Task: estimate the RPBE result for the Σ9 (221)[1-10] STGB in fcc Cu (0 K tensile test normal to the GB at fixed cross section, bicrystal model with 80 sites, 5.1 Å smallest width and 12 Å GB spacing, plane waves up to 450 eV, elongation relative to the clean bicrystal, tension positive) (remark: not fully relaxed).
Answer: normal stress at 18% strain 8.2 GPa and normal stress at 21% strain 8.1 GPa

Task: estimate the r²SCAN result for a perfect crystal of bcc W (pulled normal to (112) at 0 K with the lateral lattice held and no shear, in its smallest cell, which allows no slip, tension positive).
Answer: normal stress at 33.75% strain 51.6 GPa, normal stress at 34.5% strain 51.5 GPa, normal stress at 36% strain 51.4 GPa, normal stress at 39% strain 50.9 GPa and normal stress at 42% strain 50.2 GPa

Q: What does RPBE give for the (20-21)/[1-210] symmetric tilt GB in hcp Ru (0 K tensile test normal to the GB at fixed cross section, bicrystal model with 44 sites, 2.7 Å smallest width and 13 Å GB spacing, plane waves up to 450 eV, elongation relative to the clean bicrystal, tension positive) (remark: not fully relaxed)?
A: The normal stress at 15% strain is 23.2 GPa.

Q: What does RPBE give for the Σ3 (112) symmetric tilt grain boundary about [1-10] in CsCl-type IrAl (0 K tensile test normal to the GB at fixed cross section, bicrystal model with 40 sites, 4.2 Å smallest width and 12 Å GB spacing, plane waves up to 450 eV, elongation relative to the clean bicrystal, tension positive)?
A: The normal stress at 0% strain is 0.0 GPa, the normal stress at 3% strain is 9.4 GPa, the normal stress at 6% strain is 16.3 GPa, the normal stress at 9% strain is 21.3 GPa, the normal stress at 12% strain is 24.8 GPa and the normal stress at 13.5% strain is 26.1 GPa.

Q: What does RPBE give for the (103)[010] symmetric tilt grain boundary in C11b MoSi2 (0 K tensile test normal to the GB at fixed cross section, bicrystal model with 36 sites, 3.2 Å smallest width and 12 Å GB spacing, plane waves up to 450 eV, elongation relative to the clean bicrystal, tension positive) (remark: not fully relaxed)?
A: The normal stress at 15% strain is 19.2 GPa.